Within r²SCAN, the complex formed by a vacancy on the Si sublattice and a P-for-Si substitution in low quartz (silicon(IV) oxide) (net spin 0 μB at charge -1 and 1 μB at charge -2) (remark: one charge is never the lowest (negative U)) is found to have a mass-weighted displacement ΔQ between the charge states (-1/-2) of 9.08 amu^½ Å and a largest displacement of an atom between the charge states (-1/-2) of 1.04 Å.
The band of the Ge-H stretch of GeH2 bonded to Ge (one mode per cell) at the reacting site after the step Ge2H6(g) → Ge2H5* + H* (at the two atoms of one dimer (bare Ge and bare Ge)) on clean Si(001)-(2×1) surface (2.4 nm² cell) was studied in PBEsol (remark: not checked against measurements; the product may have lower forms), where its infrared intensity (per cell, field normal to the surface) equals 5.5 km/mol.
t-phase Hf₀.₅Zr₀.₅O₂ (P42/nmc) with 3.12% Ba (cation-site basis) and 1.56% compensating O vacancies (O-site basis) (clamped to the polar phase's (001) plane at +2% biaxial strain, in its own lowest orientation, one quasi-random Zr16Hf15BaO63 cell) was studied in HSE06 on r²SCAN+rVV10 geometries (remark: not checked against measurements; the tetragonal cell is distorted, and is tetragonal only on average), where its highest filled level relative to the polar Pca21 film's (aligned at the anions) equals -0.15 eV and its lowest empty level relative to the polar Pca21 film's (aligned at the anions) equals 0.41 eV.
The complex formed by a vacancy on the P sublattice and a Mg-for-Ga substitution in GaP (gallium monophosphide) (charge -2, atom: Ga with 3 P at 2.43 to 2.52 Å and 1 Mg at 2.87 Å, 2.0 Å from the defect) was studied in PBEsol ΔSCF on r²SCAN geometries (remark: such values missed their lab check, which had only other elements; one k-point can split like atoms by about 0.3 eV), where its core-level Ga 2p binding-energy shift (relative to the perfect crystal) equals -1.31 eV.
Within LAK, Mg₂Pd (No. 227) (r2SCAN structure) is found to have a mean Fermi velocity of 6.84 ×10⁵ m/s.
the reaction CCCHCHO* → CHCHCC* + O* on Ir(100) was studied in harmonic transition-state theory on rev-vdW-DF2 (remark: this method missed its lab check on barriers), where its log10 of the forward rate constant in s⁻¹ (200 °C) equals 3.9, its log10 of the forward rate constant in s⁻¹ (300 °C) equals 5.5, its log10 of the forward rate constant in s⁻¹ (400 °C) equals 6.6 and its log10 of the backward rate constant in s⁻¹ (300 °C, per site at unit coverages) equals 2.7.
cation-codoped polar orthorhombic Hf₀.₅Zr₀.₅O₂ containing Ba (6.25% of cation sites) and Nb (12.5% of cation sites) (stress-free, one quasi-random Hf13Zr13Nb4Ba2O64 cell, uniform polarization reversal through the tetragonal structure) was studied in PBEsol (remark: the same calculation in r2SCAN+rVV10 missed its lab check; real films switch at far lower fields), where its intrinsic coercive field from the path's steepest slope (forward) equals 10.6 MV/cm and its intrinsic coercive field from the path's steepest slope (backward) equals 12.3 MV/cm.
a free-standing (10-10) film of 4 cation layers cut from hexagonal (P-3m1) La2O3 (indexed on a 3.9 × 3.9 × 6.1 Å cell, 2×1 cell, with 5 H2O taken up on each face per 48 Å² cell) was studied in r²SCAN on r²SCAN+rVV10 geometries (remark: not checked against measurements; sensitive to the arrangement of H), where its magnitude of the difference between its faces' vacuum levels equals 0.00 eV.
A C atom (in C6H18N3O3Ti; bonded to 3 H and N; one of 5 alike) of the adsorbed product of the step O-Ti(NMe2)3* + O3 → O-Ti(NMe2)2(NMeCH2-OOOH)* (earlier: Ti(NMe2)4 binds at O-H and loses NMe2 as HNMe2) on (001)-oriented anatase TiO₂ after surface hydroxylation (4.7 × 10¹⁴ terminal OH groups/cm²) (coverage 0.78 per nm²) was studied in r²SCAN on r²SCAN+rVV10 geometries (remark: the real surface's full reconstruction is left out; the product may have lower forms), where its Bader charge of C (ground state) equals 0.45 e, its Bader charge of C (with the core hole, counting its charge) equals -0.74 e, its adsorbate's gain of Bader electrons with the core hole (which overstates the charge transfer) equals 0.12 and its range of the initial-state C 1s shifts over the like atoms (highest less lowest) equals 0.27 eV.
inward diffusion of N at the Mo(111) surface (the most weakly bound atom of an adsorbed layer of 9.7 N atoms/nm² (5 per cell), with the others left on the surface, from its most stable site up to 2.15 Å deep to that 2.15 to 4.3 Å deep) was studied in rev-vdW-DF2 (remark: not checked against measurements; the layer reconstructs the surface, and other reconstructions may be lower; metastable, as a structure with one of the layer's atoms under the surface lies lower; a whole plane shifted sideways, so it may depend on the slab's size; a lower minimum on the outer side makes the barrier from there higher; the saddle leads to a state with another adatom moved), where its overall barrier (without zero-point energy) equals 1.25 eV, its zero-point correction to the barrier equals -0.02 eV and its rate prefactor (300 °C) equals 7.3e+12 s⁻¹.
a N adatom on Rh(111) was studied in PBEsol (remark: not checked against measurements), where its adsorption energy from the free atom (negative if bound) equals -6.089 eV.
Co on Hf's site in monoclinic HfO2 (P21/c) (charge -2, 3 unpaired electrons) was studied in PBEsol, where its on-site force constant of Co (softest direction) equals 6.4 eV/Å², its on-site force constant of Co (intermediate direction) equals 7.8 eV/Å² and its on-site force constant of Co (stiffest direction) equals 9.0 eV/Å².
Within LAK on r²SCAN geometries, In2O3 (Ia-3) with F on 1.04% of the O sites (4.8×10²⁰ cm⁻³) (periodic array of neutral dopants, at the undoped r2SCAN lattice, no spin-orbit coupling) (remark: not checked against measurements) is found to have a Fermi level above the conduction band edge (undoped host with as many electrons in jellium) of 0.814 eV.
Within r²SCAN, an In atom (bonded to 5 O; 1.90 Å from the defect) at an O vacancy (charge +2; the missing O was bonded to 3 In; nearest metals In at 1.9 Å, In at 2.0 Å, In at 2.2 Å, In at 3.7 Å and In at 3.9 Å) in amorphous InZnO_x (In/Zn = 5/1) (remark: such values missed their lab check, which had only other elements; a learned potential made the glass) is found to have a quadrupole coupling C_Q of ¹¹⁵In of -192 MHz and a field-gradient asymmetry η of 0.76.
The etch step *Ir + *OH + HF(g) → *Ir-F + H2O(g) (HF turning OH into H2O; once the site has reacted with 1 HF) on clean (110) surface of IrO₂ (1.20 nm² cell) was studied in r²SCAN+rVV10 (remark: not checked against measurements; other bonds change too; the saddle covers only part of the step), where its reverse barrier (from the adsorbed products) equals 0.12 eV.
Within harmonic transition-state theory on RPBE//rev-vdW-DF2, the reaction SiBrCl2* → SiBrCl* + Cl* on Mo/Si-terminated tetragonal MoSi2(110) is found to have a log10 of the forward rate constant in s⁻¹ (200 °C) of 11.5, a log10 of the forward rate constant in s⁻¹ (300 °C) of 11.7, a log10 of the forward rate constant in s⁻¹ (400 °C) of 11.8 and a log10 of the backward rate constant in s⁻¹ (300 °C, per site at unit coverages) of 9.3.